Simulation summary

Calculations on Ca2Ag3Au5P4 (space group #6) with r²SCAN (remark: doubtful: the cell and its end members may not have kept one structure) yield a mixing energy relative to CaAg4P2 and CaAu4P2 in the P42/mnm structure of -24.64 meV/atom.
Calculations on Ca2Ag7AuP4 (space group #6) with GGA-PBEsol (remark: doubtful: the cell and its end members may not have kept one structure) yield a mixing energy relative to CaAg4P2 and CaAu4P2 in the P42/mnm structure of -4.221 meV/atom.